Lu3O4S3Y [Amm2] / TM (remark: doubtful: it includes the strain energy of another functional's geometry) / energy of mixing from Y4S3O4 and Lu4S3O4 in the Amm2 structure 4.801 meV/atom